Task: estimate the PBEsol+DMFT result for Mg2CrTaN4 (P2/m) (+0.75% uniaxial strain along [100]).
Answer: maximum PM-phase persistent d-shell moment 2.844 μ_B and max. d-shell μ_inst 3.069 μ_B

Task: estimate the PBEsol+DMFT result for Ta4CoW5 (P4/mmm) (lattice fixed to that of Ta4NbW5).
Answer: maximum PM-phase persistent d-shell moment 1.079 μ_B, max. d-shell μ_inst 1.706 μ_B and quasiparticle mass enhancement 1.963

Task: estimate the PBEsol+DMFT result for CuCoCl3 (Cmc2_1).
Answer: maximum PM-phase persistent d-shell moment 2.876 μ_B and max. d-shell μ_inst 2.900 μ_B

Q: What does PBEsol+DMFT give for Mn2V2Se3S3 (Pm) (lattice fixed to that of Co2V2Se3S3)?
A: The maximum PM-phase persistent d-shell moment is 3.488 μ_B and the max. d-shell μ_inst is 3.687 μ_B.

Q: What does PBEsol+DMFT give for Ir5Pd (P4/mmm)?
A: The maximum PM-phase persistent d-shell moment is 0.045 μ_B, the max. d-shell μ_inst is 0.793 μ_B and the quasiparticle mass enhancement is 1.013.

Q: What does PBEsol+DMFT give for Ba2Mo2PO5 (P4/mmm)?
A: The maximum PM-phase persistent d-shell moment is 0.328 μ_B, the max. d-shell μ_inst is 1.742 μ_B and the quasiparticle mass enhancement is 1.307.

Q: What does PBEsol+DMFT give for BaSrTiRuO6 (F-43m)?
A: The maximum PM-phase persistent d-shell moment is 1.559 μ_B and the max. d-shell μ_inst is 1.992 μ_B.

Q: What does PBEsol+DMFT give for FeCo3Pt (P2_1/m)?
A: The maximum PM-phase persistent d-shell moment is 2.137 μ_B and the max. d-shell μ_inst is 2.555 μ_B.

Task: estimate the PBEsol+DMFT result for LiMoPO (Pmma).
Answer: maximum PM-phase persistent d-shell moment 0.649 μ_B, max. d-shell μ_inst 1.849 μ_B and quasiparticle mass enhancement 1.609

Q: What does PBEsol+DMFT give for chromium disilicide (Fddd) (shear strain of +3.38% between the [010] and [100] directions)?
A: The maximum PM-phase persistent d-shell moment is 0.067 μ_B and the max. d-shell μ_inst is 1.815 μ_B.

Task: estimate the PBEsol+DMFT result for Ni2CuSe6 (C2/m) (-1% strain applied along the [010] axis).
Answer: maximum PM-phase persistent d-shell moment 0.064 μ_B, max. d-shell μ_inst 1.076 μ_B and quasiparticle mass enhancement 1.077

Q: What does PBEsol+DMFT give for Cu2As2SeS (Pc)?
A: The maximum PM-phase persistent d-shell moment is 0.006 μ_B, the max. d-shell μ_inst is 0.485 μ_B and the quasiparticle mass enhancement is 1.006.

Q: What does PBEsol+DMFT give for CaMnPH (P6_3mc) (remark: not the ground state)?
A: The maximum PM-phase persistent d-shell moment is 3.406 μ_B and the max. d-shell μ_inst is 3.578 μ_B.

Task: estimate the PBEsol+DMFT result for NbCo2Pt (P4/mmm).
Answer: maximum PM-phase persistent d-shell moment 0.290 μ_B, max. d-shell μ_inst 1.725 μ_B and quasiparticle mass enhancement 1.551

Task: estimate the PBEsol+DMFT result for CrNi6Sb (P4/mmm).
Answer: maximum PM-phase persistent d-shell moment 2.536 μ_B and max. d-shell μ_inst 3.070 μ_B

Q: What does PBEsol+DMFT give for Nb4LiAlC2 (P-6m2)?
A: The maximum PM-phase persistent d-shell moment is 0.136 μ_B, the max. d-shell μ_inst is 1.707 μ_B and the quasiparticle mass enhancement is 1.098.